{"formula": "(NO₂)PF₆", "sg": "Cmmm, No. 65", "xc": "r²SCAN+rVV10", "conduction-band effective mass [m₀]": 7.00}
{"formula": "Sc-Mg-Zr compound ScMg₃Zr₂", "sg": "C2/m, No. 12", "xc": "DFT-r2SCAN", "cell volume per atom [Å³/atom]": 23.0}
{"formula": "C₂H₇BF₄N₄O", "sg": "P2₁/c, No. 14", "xc": "r²SCAN+rVV10", "mean net atomic charge of C from Bader analysis [e]": 1.95, "mean net atomic charge of H from Bader analysis [e]": 0.50, "mean net atomic charge of B from Bader analysis [e]": 2.52, "mean net atomic charge of O from Bader analysis [e]": -1.27, "mean net atomic charge of N from Bader analysis [e]": -1.31, "mean net atomic charge of F from Bader analysis [e]": -0.86}
{"formula": "ZnAlON", "sg": "Pca21", "xc": "DFT-r2SCAN", "m_e*[010] [m₀]": 0.30, "effective electron mass in the a direction [m₀]": 0.32, "electron effective mass along c [m₀]": 0.33}
{"formula": "AgCdMnCl₆ (silver cadmium manganese chloride)", "sg": "P-31c, No. 163", "xc": "r²SCAN+U", "average Bader volume of Ag [Å³]": 18.2, "average Bader volume of Cd [Å³]": 15.9, "average Bader volume of Mn [Å³]": 10.2, "average Bader volume of Cl [Å³]": 27.6}
{"formula": "Y₄Ni₃RuSi₄ (yttrium nickel ruthenium silicide)", "sg": "P-4m2, No. 115", "xc": "DFT-r2SCAN", "number of 4d electrons per yttrium atom in filled states": 2.2, "yttrium 4d band centre (filled states only, Fermi level at zero) [eV]": -2.22, "number of 3d electrons per nickel atom in filled states": 8.9, "nickel 3d band centre (filled states only, Fermi level at zero) [eV]": -2.39, "number of 4d electrons per ruthenium atom in filled states": 7.5, "ruthenium 4d band centre (filled states only, Fermi level at zero) [eV]": -2.94}
{"formula": "C₄H₁₂Cl₃N₄O₂Rh", "sg": "P-1, No. 2", "xc": "DFT-HSE06", "calculated smallest direct gap [eV]": 4.23, "calculated band gap with SOC [eV]": 4.17}
{"formula": "SrZnF₄ (strontium zinc fluoride)", "sg": "I4₁/a, No. 88", "xc": "DFT-r2SCAN", "m* of holes parallel to the (001) plane [m₀]": 12, "hole mass parallel to the c-axis [m₀]": 9.1}
{"formula": "Rb₂Na₂CdP₂ (rubidium sodium cadmium phosphide)", "sg": "R-3m, No. 166", "xc": "r²SCAN+rVV10", "d_NN(Cd–P) [Å]": 2.38, "d_NN(Na–P) [Å]": 3.11, "d_NN(Rb–P) [Å]": 3.32}
{"formula": "GeSeCl2", "sg": "Pnna", "xc": "r²SCAN+rVV10 shifted to the HSE06 gap", "photon energy hν at the 1 per micron onset of direct absorption [eV]": 3.51, "calculated absorption edge offset above E_g [eV]": 0.05, "photon energy hν at the 10 per micron onset of direct absorption [eV]": 3.67, "direct absorption coefficient at 589 nm [per μm]": 0.00, "ideal PCE at 0.5 μm absorber thickness (direct transitions only) [%]": 1.2}
{"formula": "C₁₅H₉F₉Sn", "sg": "P-1, No. 2", "xc": "r²SCAN+rVV10", "convex hull distance ΔE_hull [meV per atom]": 415, "E_coh per atom [eV/atom]": 4.87, "ρ [g/cm3]": 2.17, "formation energy E_f calculated with spin–orbit coupling (SOC) [eV/atom]": -0.518}
{"formula": "LaMnCoC₂ (lanthanum manganese cobalt carbide)", "sg": "I-4m2, No. 119", "xc": "DFT-r2SCAN", "mean net atomic charge of La from Bader analysis [e]": 1.52, "mean net atomic charge of Mn from Bader analysis [e]": 0.90, "mean net atomic charge of Co from Bader analysis [e]": 0.33, "mean net atomic charge of C from Bader analysis [e]": -1.38}
{"formula": "La₂Mn₃IrSi₄ (lanthanum manganese iridium silicide)", "sg": "P-4m2, No. 115", "xc": "DFT-r2SCAN", "shear modulus μ [GPa]": 68.7, "Young modulus [GPa]": 168, "Poisson's coefficient ν": 0.23, "ρ [g/cm3]": 6.82, "K [GPa]": 102, "universal anisotropy index (5G_V/G_R + K_V/K_R − 6)": 0.22}
{"formula": "Y-Ru-Al compound YRuAl", "sg": "Pbcm, No. 57", "xc": "DFT-r2SCAN", "Im ε_inter at ħω = 3 eV": 12, "Im ε_inter at ħω = 5 eV": 6.5}
{"formula": "Na₂Zn₂O₃ (sodium zinc oxide)", "sg": "P2₁/c, No. 14", "xc": "DFT-r2SCAN", "K_0 [GPa]": 82}
{"formula": "MnRhAsO6", "sg": "P-31c", "xc": "r²SCAN+U", "average Bader volume of Mn [Å³]": 8.7, "average Bader volume of Rh [Å³]": 10.4, "average Bader volume of As [Å³]": 5.9, "average Bader volume of O [Å³]": 11.2}
{"formula": "BiFeSc₂O₆ (bismuth iron scandium oxide)", "sg": "R3, No. 146", "xc": "r²SCAN+U", "number of 3d electrons per scandium atom in filled states": 1.2, "band center ε_3d − E_VBM of occupied Sc states [eV]": -3.38, "number of 2p electrons per oxygen atom in filled states": 5.0, "band center ε_2p − E_VBM of occupied O states [eV]": -2.86}
{"formula": "KCuNpCl₆ (potassium copper neptunium chloride)", "sg": "P-31c, No. 163", "xc": "r²SCAN+U+rVV10", "μ_0M [T]": 0.14}
{"formula": "Ba-Cu-Ga compound BaCu₄Ga₄", "sg": "I4/m, No. 87", "xc": "DFT-r2SCAN", "cell volume per atom [Å³/atom]": 18.1}
{"formula": "La-Y-Au-Zn compound LaYAuZn", "sg": "P4mm, No. 99", "xc": "DFT-r2SCAN", "free-carrier plasma frequency [eV]": 3.68, "rms band velocity at the Fermi level [×10⁵ m/s]": 4.82, "λ × ρ_0 [×10⁻¹⁶ Ω m²]": 18.3, "ħω_p,min [eV]": 2.95, "largest intraband plasma frequency [eV]": 3.99, "electrical resistivity times electron mean free path (ρ·λ) for transport along the best axis [×10⁻¹⁶ Ω m²]": 15.8}
{"formula": "Cu-Au-Zn compound CuAu₈Zn₂", "sg": "C2/m, No. 12", "xc": "DFT-r2SCAN", "K_0 [GPa]": 144}
{"formula": "CaYCr₂O₈ (calcium yttrium chromium oxide)", "sg": "F222, No. 22", "xc": "r²SCAN+U", "average Bader volume of Ca [Å³]": 11.2, "average Bader volume of Y [Å³]": 12.2, "average Bader volume of Cr [Å³]": 7.3, "average Bader volume of O [Å³]": 15.2}
{"formula": "Sr-Ca-Au compound Sr₃CaAu₄", "sg": "Im-3m, No. 229", "xc": "DFT-r2SCAN", "remark": "metallic, and in good metals electrons carry most of the heat", "K/μ": 2.31, "longitudinal wave speed c_L [km s⁻¹]": 2.92, "shear-wave speed c_s [km s⁻¹]": 1.53, "mean acoustic wave velocity [km s⁻¹]": 1.71, "θ_Debye [K]": 171, "lower limit of lattice thermal conductivity [W/mK]": 0.37}
{"formula": "PbInIO₆", "sg": "P312, No. 149", "xc": "DFT-r2SCAN", "EFG tensor eigenvalue V_zz for Pb [×10²¹ V/m²]": -7.42, "asymmetry parameter of the electric field gradient at Pb": 0.00, "EFG tensor eigenvalue V_zz for In [×10²¹ V/m²]": 8.19, "asymmetry parameter of the electric field gradient at In": 0.00, "modulus of the indium nuclear quadrupole coupling e²Qq/h [MHz]": 153, "highest-frequency In NQR line [MHz]": 25.5}